{"formula": "Sc8CoNi2", "sg": "C2/m", "xc": "r2SCAN", "volume [Å³/atom]": 19}
{"formula": "Li3AuNb8O22", "sg": "P1", "xc": "r2SCANh", "volume [Å³/atom]": 12}
{"formula": "Cu4SiP8", "sg": "I41/a", "xc": "PBEsol", "volume [Å³/atom]": 16}
{"formula": "Ca6Sn2NF", "sg": "Fm-3m", "xc": "r2SCAN", "volume [Å³/atom]": 23}
{"formula": "Ti5Sn2", "sg": "C2/m", "xc": "r2SCAN", "volume [Å³/atom]": 18}
{"formula": "Ta3Al2C", "sg": "P4132", "xc": "r2SCAN", "volume [Å³/atom]": 15}
{"formula": "Mg2AsN3", "sg": "Cmc21", "xc": "r2SCAN+rVV10", "volume [Å³/atom]": 12}
{"formula": "TlAgO2", "sg": "R-3m", "xc": "r2SCAN+rVV10", "volume [Å³/atom]": 16}